Calculated properties

V2Cr2Al5 (Immm) | vdW-DF2 (remark: doubtful: the cell and its end members may not have kept one structure) | V4Al5–Cr4Al5 mixing energy (I4/mmm endmembers as reference): 1.976 meV atom⁻¹